Computed values

HSE06+BSE predicts that Sr3BAsO3 in P63/mmc, hexagonal has an Eb (lowest direct exciton) of 0.565 eV and a lowest bright exciton energy of 2.519 eV. HSE06 predicts that VPdSb in F-43m (at 2.5 GPa) has a mean atomic volume of 19.4 Å^3/atom. PET-OMat-S (machine-learned potential) predicts that LaCa2S3 in P-3m1, trigonal has an elastic stiffness constant C44 of 49.62 GPa, a ν (Hill average) of 0.238, a speed of sound (longitudinal, polycrystalline) of 5.615 km/s, an isotropic aggregate VS of 3.294 km/s and a Debye characteristic temperature from elastic data of 376.9 K. WC predicts that YTeH in P63/mmc has a mean atomic volume of 19.1 Å^3/atom.